Computed values

SrPdAs (P6$_3$/mmc, hexagonal) (r2SCAN structure) was studied in LAK, where its areal ballistic conductance for transport normal to the (0001) plane equals 0.0756 ×10¹⁵ S/m², its areal ballistic conductance for transport normal to the (10$\bar{1}$0) plane equals 0.501 ×10¹⁵ S/m², its areal ballistic conductance for transport normal to the (11$\bar{2}$0) plane equals 0.517 ×10¹⁵ S/m² and its areal ballistic conductance for transport normal to the (10$\bar{1}$1) plane equals 0.466 ×10¹⁵ S/m².